| Compound | Symmetry | System | Method | VBM depth below vacuum [eV] | experiment |
|---|---|---|---|---|---|
| LaSi3N5 | P212121 | (010) surface, ending in La over N, Si and N, from the bulk band edges | HSE06 hybrid DFT | 4.21 | - |
| monoclinic C4H4CdN4O6 | P21/c | (001) slab, outermost layer O (out of CHO), subsurface O, N (out of HN), O (out of HO) and O, from the bulk band edges | r²SCAN+rVV10 | 8.33 | - |
| GaP2O6F | C2/c | (021) surface, ending in O over PO2F, from the bulk band edges | r2SCAN meta-GGA | 9.80 | - |
| trigonal Ba2Fe3LaO9 | P-3m1 | (01-12) slab, outermost layer half a plane of O, subsurface BaFeO and 2 O, from the bulk band edges | r2SCAN meta-GGA | 4.94 | - |
| Gd4Zr3O12 | P1 | (21-3) surface, ending in 3 O over Gd4Zr3O9, from the bulk band edges | r2SCAN meta-GGA | 5.65 | - |
| InGa7N8 | Cm | (021) surface, ending in InGa3N4 over N, from the bulk band edges | HSE06 hybrid DFT | 5.91 | - |
| monoclinic Cs2Ge2Se5 | C2/c | (010) slab, outermost layer Se, subsurface 2 Se, from the bulk band edges | r²SCAN+rVV10 | 5.12 | - |
| CsCl-type caesium iodide | Pm-3m | (211) slab, outermost layer half a plane of CsI, subsurface CsI, from the bulk band edges | HSE06 hybrid DFT | 5.82 | CsI (Pm-3m): ionisation energy = 6.45 eV (photoelectric threshold) |
| orthorhombic trigallium heptachloride (Ga3Cl7) | Pna21 | (100) slab, outermost layer half a plane of Cl, subsurface Cl, from the bulk band edges | HSE06 hybrid DFT | 7.72 | - |
| Y2Se2S | Immm | (011) surface, ending in Se over Y, from the bulk band edges | HSE06 hybrid DFT | 6.20 | - |
| orthorhombic CuGaSeTe | I212121 | (011) slab, outermost layer Se, subsurface Ga, from the bulk band edges | r²SCAN+rVV10 | 5.06 | - |
| monoclinic Ni3O16P4Sn | Pm | (10-1) slab, outermost layer half a plane of O, subsurface 2 O and O, from the bulk band edges | HSE06 hybrid DFT | 7.75 | - |
| triclinic BiCaO6SrY | P-1 | (001) slab, outermost layer SrCaO2, subsurface O, from the bulk band edges | HSE06 hybrid DFT | 5.78 | - |
| triclinic tin(II) sulfate (SnSO4) | P-1 | (010) slab, outermost layer O, subsurface O and Sn, from the bulk band edges | HSE06 hybrid DFT | 6.34 | - |
| Ba6SnNb4O18 | R-3m | (10-14) surface, ending in BaO over Ba, from the bulk band edges | r2SCAN meta-GGA | 4.97 | - |
| monoclinic Cr3La2MoO12Sr2 | C2/m | (11-3) slab, outermost layer 4 O, subsurface O, from the bulk band edges | r²SCAN+U | 5.00 | - |
| cubic RhScTe | F-43m | (100) slab, outermost layer half a plane of Rh, subsurface ScTe, from the bulk band edges | HSE06 hybrid DFT | 3.77 | - |
| tetragonal Ba3GeO5 | P4/ncc | (100) slab, outermost layer Ba, subsurface O, from the bulk band edges | HSE06 hybrid DFT | 2.73 | - |
| monoclinic F8SbY | P21/m | (101) slab, outermost layer 2 F, subsurface 2 F and F, from the bulk band edges | r2SCAN meta-GGA | 9.98 | - |
| triclinic diantimony trisulfide (Sb2S3) | P-1 | (001) slab, outermost layer S, subsurface S and Sb, from the bulk band edges | r²SCAN+rVV10 | 5.64 | - |
| orthorhombic AlNO2Zn2 | Cmc21 | (310) slab, outermost layer ZnO, subsurface ZnAlON, from the bulk band edges | HSE06 hybrid DFT | 6.92 | - |
| anti-Ruddlesden-Popper Ba4OSb2 | I4/mmm | (101) slab, outermost layer half a plane of BaO, subsurface Ba, from the bulk band edges | HSE06 hybrid DFT | 2.47 | - |
| tetragonal HfO4V | I41md | (100) slab, outermost layer O, subsurface O and Hf2V2O4, from the bulk band edges | r²SCAN+U | 6.01 | - |
| monoclinic Cl11CsHg5 | C2/m | (110) slab, outermost layer Cl, subsurface Hg (out of HgCl) and Cl, from the bulk band edges | HSE06 hybrid DFT | 8.09 | - |
| monoclinic lanthanum pentaphosphide (LaP5) | P21/m | (011) slab, outermost layer P, subsurface P, P and P, from the bulk band edges | r2SCAN meta-GGA | 4.81 | - |
| monoclinic europium aluminium borate (EuAl3(BO3)4) | C2 | (110) slab, outermost layer O, subsurface O and Al, from the bulk band edges | r2SCAN meta-GGA | 7.38 | - |
| rhombohedral BaGe7P12 | R-3 | (11-20) slab, outermost layer half a plane of BaGe, subsurface P, from the bulk band edges | r2SCAN meta-GGA | 4.61 | - |
| Ca2CrVO7 | Cm | (20-1) surface, ending in 2 O over O, from the bulk band edges | r²SCAN+U | 5.51 | - |
| tetragonal La3N5Se2Ta2 | I4/mmm | (103) slab, outermost layer half a plane of La, subsurface Se, from the bulk band edges | r2SCAN meta-GGA | 4.74 | - |
| orthorhombic C8H6Br2CdN4 | Cmcm | (110) slab, outermost layer H, subsurface CN (out of CNBr2) and 2 N, from the bulk band edges | r²SCAN+rVV10 | 6.60 | - |
| FeCr2Se4 | C2/m | (001) surface, ending in Se over Cr, from the bulk band edges | r2SCAN meta-GGA | 5.35 | - |
| triclinic BaCa2O9Si3 | P-1 | (100) slab, outermost layer O, subsurface O and O, from the bulk band edges | HSE06 hybrid DFT | 6.98 | - |